First-principles data

Crystal & Symmetry & Case & Method & Remark & Result \\
\hline
Ga2SeS & P3m1 & sheet, 2 layers & LDA & - & theoretical bandgap 1.8 eV \\
low-temperature Al$_{11}$Mn$_4$ & - & chromium incorporated on the manganese sublattice ($\mathrm{Cr_{Mn}}$) (site 1 of 2), 1 in 8 & PBE & - & energy of substitution 0.5 eV \\
TaNbN2 & Imm2 & (100) surface, 5.9 Å film & PBE & doubtful: it includes the strain energy of another functional's geometry & E$_{surf}$ 2.9 J m⁻² \\
trigonal MoWSTe$_3$ & P$\bar{3}$m1 & neutral tungsten vacancy ($\mathrm{V_{W}}$), 36-atom cell, from the pure elements & rev-vdW-DF2 & - & E$_f$ 2.6 eV \\